Calculated properties

rev-vdW-DF2 run on atomic F adsorbed on Al/Cu-terminated θ-CuAl2(101) finished: ΔE_ZPE,ads = 0.04 eV, net adsorbate charge (Bader partitioning of the electron density) = -0.89 e, ΔΦ_ads at an area of 1.41 nm² per adsorbate = 0.20 eV, maximum harmonic vibrational wavenumber of the adsorbate = 554 cm-1
optB88-vdW//rev-vdW-DF2 run on reaction Ru(C6H6)(chd)* → Ru(C6H6)* + chd* on Ru(0001) precovered with 3.8 NH per nm², 1.59 nm² cell, chd: 1,3-cyclohexadiene (remark: the same calculation in rev-vdW-DF2 missed its lab check on clean surfaces' barriers; only an estimate, as no saddle converged) finished: E_a from the adsorbed reactant = 4.07 eV, E_a,app (from the gas-phase reactant) = 3.02 eV
HSE run on 4H-SiC (P63mc), Rh on Si's site, 4H polytype, charge -1, spin 1, on the hexagonal site of Si, about Cs symmetry, nucleus: C with 4 Si at 1.87 to 1.89 Å, 4.77 Å from the atom with the most spin, mean of 2 alike (remark: the ground state is unsure) finished: A(¹³C) principal value (smallest in magnitude) = 7.69 MHz, intermediate-magnitude principal value of the ¹³C hyperfine tensor = 7.70 MHz, ¹³C hyperfine principal value A_zz (largest in magnitude) = 10.0 MHz, core-polarization contribution to the ¹³C isotropic hyperfine coupling constant = -0.57 MHz
LAK with a full core hole on r2SCAN geometries run on amorphous gallium-zinc oxide (1:1 Ga:Zn), O atom (of a hydroxyl; neighbours Ga at 1.88 Å (which has 5 O), Zn at 2.02 Å (4 O); H at 0.994 Å; 0.99 Å from the defect) at interstitial H (charge +1; as a hydroxyl; nearest metals Zn at 2.2 Å, Ga at 2.3 Å, Zn at 2.4 Å, Zn at 2.6 Å and Ga at 2.6 Å) (remark: such values missed their lab check; a learned potential made the glass) finished: ΔE_onset (O K-edge XAS, relative to the same atom without the defect) = 1.97 eV, ΔE_centroid (O K-edge XAS, relative to the same atom without the defect) = 0.88 eV
r2SCAN+rVV10 run on pristine W(110), band of the umbrella of CH3 bonded to C (one mode per cell) at the reacting site after the step EtSH → SEt* + H* (EtSH dissociates at a bond to H), 1.1 nm² cell (remark: such values missed their lab check in r2SCAN+rVV10; the product may have lower forms) finished: harmonic wavenumber = 1391 cm-1
ωB97X-D3(BJ) run on gaseous Ni(dmae)2⁻, doublet, anion of: bis(2-dimethylaminoethoxo)nickel finished: net Hirshfeld charge on the Ni atom = 0.01 e, Hirshfeld charge on each 2-dimethylaminoethoxo ligand = -0.51 e, Hirshfeld spin on Ni = 0.91, Hirshfeld spin population on each 2-dimethylaminoethoxo ligand = 0.05
HSE run on wurtzite aluminium nitride, (Mg_Al–Be_Al) defect complex, charge -1, spin 1/2, about Cs symmetry, nucleus: Al with 4 N at 1.87 to 1.92 Å, 2.79 Å from the atom with the most spin (remark: the isotropic part lacks core polarization) finished: smallest-magnitude principal value of the ²⁷Al hyperfine tensor = 2.52 MHz, intermediate-magnitude principal component of A(²⁷Al) = 2.60 MHz, principal ²⁷Al hyperfine coupling of largest magnitude = 3.65 MHz
r2SCAN+rVV10 run on bilayer GaSe-type In2SeTe, AbbA BccB stacking, top layer flipped relative to the bottom one so that Se faces Se, top layer Se-In-In-Te from the bottom, sites lettered from the bottom, anions in capitals (remark: not checked against measurements) finished: valence band edge E_v relative to the upper vacuum level (at fractional position 0.12 along the line from Γ to K) = -5.447 eV, share of the VBM partial charge density in layer 1 from the bottom = 53 %, share of the VBM partial charge density in layer 2 from the bottom = 47 %, Γ-point CB edge position vs. top vacuum level = -4.202 eV, fraction of the CBM state localized on layer 1 from the bottom = 45 %, fraction of the CBM state localized on layer 2 from the bottom = 55 %
PBEsol + harmonic transition-state theory on rescaled r2SCAN geometries and vibrations run on TiAlN2 (I4_1/amd, tetragonal), interstitial C diffusion, at rest C takes a site of N and pushes that atom out, in the fastest direction, within the (001) plane, under 1 bar each of CH4 and H2, as if the solution stayed dilute and no compound formed (remark: not checked against measurements) finished: log₁₀ of the permeability Φ (atoms m⁻¹ s⁻¹) at 100 °C = -77.7, log₁₀ of the permeability Φ (atoms m⁻¹ s⁻¹) at 400 °C = -30.9, log₁₀ of the permeability Φ (atoms m⁻¹ s⁻¹) at 800 °C = -9.0
HSE06 ΔSCF on r2SCAN geometries run on Ga2O3 with an amorphous structure, O atom (neighbours Ga at 1.83 Å (which has 4 O), Ga at 1.89 Å (5 O), Ga at 2.01 Å (6 O)), defect-free, quenched sample 6 (remark: not checked against measurements; a learned potential made the glass) finished: ΔE_B(O 1s) with respect to the pristine-film O average = -0.05 eV
r²SCAN run on titanium monoaluminide (P4/mmm, tetragonal), interstitial Ar diffusion (remark: not checked against measurements; run without spin, though r2SCAN would give the crystal moments; reaching this path from the most stable site may cost more) finished: activation barrier for 3D migration neglecting zero-point vibrational energy = 1.31 eV, migration energy for three-dimensional diffusion including zero-point energy = 1.29 eV
G0W0@ωB97X-D3(BJ)//ωB97X-D3(BJ) run on gaseous GeMe2Cl, name: chlorodimethylgermanium (remark: not checked against measurements) finished: BE of occupied level 7 (levels counted from the highest, degeneracies grouped) = 12.1 eV, BE of occupied level 8 (levels counted from the highest, degeneracies grouped) = 12.4 eV, BE of occupied level 9 (levels counted from the highest, degeneracies grouped) = 14.5 eV, BE of occupied level 10 (levels counted from the highest, degeneracies grouped) = 14.9 eV, BE of occupied level 11 (levels counted from the highest, degeneracies grouped) = 16.2 eV, BE of occupied level 12 (levels counted from the highest, degeneracies grouped) = 16.8 eV